First-principles data

- NbSnS2Se2 in P-3m1, -2.4% biaxial strain in the (0001) plane: rVV10 (remark: without LO-TO splitting) top zone-centre optical mode 352 cm^-1